V_O + 1H defect complex in a-InGaZnO4 (270 K/ps quench) (mean over 5 sites with 1 In + 1 Ga + 2 Zn around the site, Fermi level at the conduction band minimum, against ½O2 and ½H2) was studied in HSE06 (remark: a learned potential made the glass; not checked against measurements; some of its traps are shallow in r2SCAN, and may ionise in a larger cell), where its defect formation energy, q = -1 equals 4.48 eV. Within optB88-vdW//rev-vdW-DF2, flake-C10 adsorbed on Ru(0001) (flake-C10: two fused rings of six bare carbon atoms) (remark: the same calculation in rev-vdW-DF2 missed its lab check) is found to have a formation energy referenced to gas-phase CH4 and H2 of 16.66 eV. C2 on Al-terminated Al3Ta(110) was studied in rev-vdW-DF2 (remark: this method missed its lab check), where its formation energy referenced to gas-phase CH4 and H2 equals 3.96 eV. Within rev-vdW-DF2, CHCCH_ads on molybdenum (110) (remark: this method missed its lab check) is found to have a formation energy referenced to gas-phase CH4 and H2 of 2.00 eV. SiBrN(CH3)2 adsorbed on the Si-terminated (10-11) surface of hexagonal MoSi2 was studied in optB88-vdW//rev-vdW-DF2 (remark: the same calculation in rev-vdW-DF2 missed its lab check), where its formation energy against CH4(g), NH3(g), SiH4(g), HBr(g) and H2(g) equals -0.88 eV. AlHF_ads on rhodium (111) was studied in r2SCAN+rVV10//rev-vdW-DF2 (remark: the same calculation in rev-vdW-DF2 missed its lab check; a bond is so stretched that an adsorbate may be little more than its pieces; the slab's lower magnetic state isn't used), where its formation energy relative to Al(s) and HF(g) equals -3.84 eV. Within optB88-vdW//rev-vdW-DF2, adsorbed CH3C(O)CC(CH3)O on Al/Ni-terminated NiAl(110) (remark: the same calculation in rev-vdW-DF2 missed its lab check) is found to have a formation energy relative to CH4(g), H2O(g) and H2(g) of 4.02 eV. Mo((CH3)3CN)(NH) adsorbed on Mo/N-terminated β-Mo2N(001) was studied in optB88-vdW//rev-vdW-DF2 (remark: the same calculation in rev-vdW-DF2 missed its lab check; the program warned about an electronic state), where its E_form using solid Mo and CH4, NH3 and H2 gases as references equals 1.11 eV. Within HISS, F on O's site in amorphous In-Ga oxide (In:Ga = 2:1) (at an O site originally bonded to Ga at 1.85 Å, Ga at 1.87 Å, In at 2.30 Å, Fermi level at the conduction band minimum, against ½F2 and ½O2) (remark: a learned potential made the glass; not checked against measurements; one site in one model; may include the glass's own relaxation) is found to have a defect formation energy, q = +1 of -0.81 eV and a defect formation energy, q = -1 of 1.33 eV. CCHCHCHC adsorbed on Ir(111) was studied in RPBE//rev-vdW-DF2 (remark: the same calculation in rev-vdW-DF2 missed its lab check), where its formation energy referenced to gas-phase CH4 and H2 equals 6.04 eV. SiH2OH adsorbed on Ru/Si-terminated CsCl-type RuSi(110) was studied in rev-vdW-DF2 (remark: this method missed its lab check), where its formation energy relative to H2O(g), SiH4(g) and H2(g) equals -2.15 eV. Within HSE06, a single N-for-O substitution in an amorphous oxide with cation composition In:Ga:Zn = 2:3:1 (O site, originally CN = 4 with r(O–Ga) = 1.95, 2.12 Å and r(O–In) = 2.13, 2.30 Å, E_C − E_F = 0, w.r.t. ½N2 and ½O2) (remark: a learned potential made the glass; not checked against measurements, and a related check on crystals missed; one site in one model) is found to have a defect formation energy, q = +1 of 5.55 eV and a defect formation energy, q = -1 of 3.58 eV.